{"compound": "TeO2(OH)4²⁻ ion in water solution", "system": "S = 0 state in an octahedral environment", "method": "B3LYP-D4/C-PCM with no outer waters", "shortest bond length from Te to oxo [Å]": 1.869, "longest bond length from Te to oxo [Å]": 1.888, "d(Te–OH) [Å]": 2.047}